Calculated properties

GW (G0W0 from r²SCAN) run on PdSe2Br6 (P-1), at 4 GPa finished: theoretical energy band gap = 1.62 eV
HSE run on orthorhombic PbSi₅C₆ (Pmm2) finished: theoretical energy band gap = 1.50 eV
revTPSS run on orthorhombic Ti₃MoRu₂ (Cmmm) finished: theoretical energy band gap = 0.00 eV
SG4 run on rhombohedral YNbN₂ (R-3m) finished: theoretical energy band gap = 0.00 eV
HSE run on thortveitite-type Sc₂Ge₂O₇, -1.5% biaxial strain in the (100) plane finished: theoretical energy band gap = 6.42 eV
HSE run on CaCd2Ga2N4 (Cm), on the lattice of CaMg2Ga2N4 finished: theoretical energy band gap = 1.70 eV
HSE run on BaGaAlS4 (P4/nbm) finished: theoretical energy band gap = 3.84 eV
HSE06+D3(BJ) run on ScBiSb2Se2Te4 (Pm), +1.5% biaxial strain in the (010) plane finished: theoretical energy band gap = 1.02 eV